alpha-quartz SiO2 in P3221, Ir on Si's site, net spin 0 μB at charge +1 and 1 μB at charge 0, in a metastable form at charge 0
functional: HISS
remark: such values missed their lab check
vertical emission energy if radiative (electron capture at charge +1): 4.40 eV
vertical photoionization energy (electron release from charge 0): 7.40 eV
vertical emission energy if radiative (hole capture at charge 0): 1.58 eV
vertical photoionization energy (hole release from charge +1): 4.58 eV

diamond-cubic Ge in Fd-3m, Se on Ge's site, net spin 0 μB at charge +2 and 1 μB at charge +1
functional: r2SCAN
remark: such energies were too low in their lab check
vertical emission energy if radiative (electron capture at charge +2): 0.38 eV
vertical photoionization energy (electron release from charge +1): 0.42 eV
vertical photoionization energy (hole release from charge +2): 0.06 eV

monoclinic Ga2O3, N(i) center, spin-polarized, total moment 1 μB at charge state +4 and 0 μB at charge state +3
functional: HISS
remark: the same atoms are lower as another defect; such values missed their lab check
vertical emission energy if radiative (electron capture at charge +4): 2.09 eV

monoclinic HfO2, C(O) center, 3-fold Hf-coordinated O site, mean distance 2.08 Å, total magnetic moment 0 μB for q = +4 and 1 μB for q = +3, metastable configuration for q = +4
functional: HISS
remark: it has rearranged away from the named sites; such values missed their lab check
vertical emission energy if radiative (electron capture at charge +4): 2.24 eV
vertical photoionization energy (electron release from charge +3): 5.24 eV

GaN, W(i) center, net spin moment: 0 μB for charge +4, 1 μB for charge +3, metastable defect configuration for charge +3
functional: r2SCAN
remark: such energies were too low in their lab check
vertical emission energy if radiative (electron capture at charge +4): 0.73 eV
vertical photoionization energy (hole release from charge +4): 1.64 eV

4H-SiC in P6_3mc, Mn(Si) center, quasi-cubic Si site, spin moment 3 μB in charge state 0 and 4 μB in charge state -1
functional: r2SCAN
remark: such energies were too low in their lab check
vertical emission energy if radiative (electron capture at charge 0): 0.81 eV
vertical photoionization energy (electron release from charge -1): 1.49 eV
vertical emission energy if radiative (hole capture at charge -1): 1.12 eV
vertical photoionization energy (hole release from charge 0): 1.80 eV

alpha-Al2O3 in R-3c, Sb on Al's site, net spin 0 μB at charge +2 and 1 μB at charge +1
functional: r2SCAN
remark: one charge is never the lowest (negative U); such energies were too low in their lab check
vertical emission energy if radiative (electron capture at charge +2): 1.72 eV
vertical photoionization energy (electron release from charge +1): 5.43 eV
vertical emission energy if radiative (hole capture at charge +1): 1.72 eV
vertical photoionization energy (hole release from charge +2): 5.43 eV

β-Si3N4 in P63/m, Ir on Si's site, net spin 0 μB at charge +1 and 1 μB at charge 0
functional: HISS
remark: such values missed their lab check
vertical emission energy if radiative (electron capture at charge +1): 3.86 eV
vertical photoionization energy (electron release from charge 0): 5.50 eV
vertical emission energy if radiative (hole capture at charge 0): 1.12 eV
vertical photoionization energy (hole release from charge +1): 2.77 eV

Si, Os(i) center, spin-polarized, total moment 1 μB at charge state +1 and 2 μB at charge state 0
functional: HSE06
remark: such energies were too low in their lab check
vertical emission energy if radiative (electron capture at charge +1): 0.77 eV
vertical photoionization energy (electron release from charge 0): 0.81 eV
vertical emission energy if radiative (hole capture at charge 0): 0.33 eV
vertical photoionization energy (hole release from charge +1): 0.37 eV

AlN, Ru(Al) center, spin-polarized, total moment 0 μB at charge state +1 and 1 μB at charge state 0
functional: DD-r2SCAN
remark: such values missed their lab check
vertical emission energy if radiative (electron capture at charge +1): 2.67 eV
vertical photoionization energy (electron release from charge 0): 4.32 eV
vertical emission energy if radiative (hole capture at charge 0): 2.33 eV
vertical photoionization energy (hole release from charge +1): 3.98 eV

m-ZrO2, Te(O) center, at the O site with 3 Zr neighbors (average distance 2.09 Å), spin moment 1 μB in the +1 charge state and 0 μB in the 0 charge state
functional: HISS
remark: it has rearranged away from the named sites; one charge is never the lowest (negative U); such values missed their lab check
vertical emission energy if radiative (electron capture at charge +1): 1.77 eV
vertical photoionization energy (electron release from charge 0): 4.00 eV

InGaZnO4 in P2/m, Li(Zn)-V(In), ordered cation arrangement, at the In site with 6 O nearest neighbours, mean distance 2.19 Å, net magnetization 3 μB in charge state +1 and 2 μB in charge state 0
functional: DD-r2SCAN
remark: the same atoms are lower as another defect; such values missed their lab check
vertical emission energy if radiative (electron capture at charge +1): 1.62 eV
vertical photoionization energy (hole release from charge +1): 2.46 eV

cubic diamond (C), Cu(C) center, spin-polarized, total moment 2 μB at charge state -1 and 1 μB at charge state -2
functional: HISS
remark: such values missed their lab check
vertical emission energy if radiative (electron capture at charge -1): 1.50 eV
vertical photoionization energy (electron release from charge -2): 1.82 eV
vertical emission energy if radiative (hole capture at charge -2): 4.20 eV
vertical photoionization energy (hole release from charge -1): 4.52 eV

zinc-blende Si0.5Ge0.5, Ta(Si) center, ordered alloy, total magnetic moment 1 μB for q = 0 and 2 μB for q = -1
functional: HSE06
remark: such energies were too low in their lab check
vertical emission energy if radiative (electron capture at charge 0): 0.42 eV
vertical photoionization energy (electron release from charge -1): 0.49 eV
vertical emission energy if radiative (hole capture at charge -1): 0.61 eV
vertical photoionization energy (hole release from charge 0): 0.67 eV